First-principles data

Task: estimate the GGA-PBEsol result for M'-type yttrium tantalate ((001) in-plane biaxial strain of -1.2%).
Answer: distance from yttrium to the furthest atom in its first coordination sphere 2.443 angstrom and lattice strain Δd/d0 of the (001) planes 0.829 %